compound  symmetry  system  functional  remark  result  lab value
CuAlI4  I-4  -  r2SCAN+rVV10  -  net magnetic moment μ 0.00 μB per atom  -
Sm2ScSi2  P4/mbm  -  r2SCAN meta-GGA  -  B0 83 GPa  -
Co2IrPd6Pt  P4/nmm  -  r2SCAN meta-GGA  -  density 13.39 g cm⁻³; formation energy ΔEcp relative to the most competing phases 29 meV per atom; cohesive energy 4.70 eV atom⁻¹; density of states at the Fermi level 1.11 per eV per atom  -
LaAl3SiC4  C2/m  -  revTPSS  -  net magnetic moment μ 0.00 μB per atom  -
RbBiO2  C2/c  -  HSE06 hybrid DFT  -  net magnetic moment μ 0.00 μB per atom  -
CaIn2Se4  Fddd  -  HSE06+D3  -  formation enthalpy -1.10 eV atom⁻¹  -
Zn5Ni24VO30  C2/m  -  r2SCAN+U  -  B0 208 GPa  -
NiV2O6  C2/c  -  r2SCAN+U  the magnetic order is undecided  net magnetic moment μ 0.22 μB per atom  -
chalcopyrite BeSiN2  -  -  r2SCAN meta-GGA  -  density 3.25 g cm⁻³; formation energy ΔEcp relative to the most competing phases -141 meV per atom; cohesive energy 5.91 eV atom⁻¹  BeSiN2 (wurtzite, P63mc): density 3.24 g/cm³ (calculated from lattice parameters, X-ray)
K3NaNi4Si4O14  P312  (0001) surface  r2SCAN+U  -  surface energy 1.16 J/m^2  -
NaGaTe2  I4/mcm  -  r2SCAN+rVV10  -  B0 27 GPa  -
Mn4SiB4  Immm  (101) surface  r2SCAN meta-GGA  -  workfunction 4.74 eV  -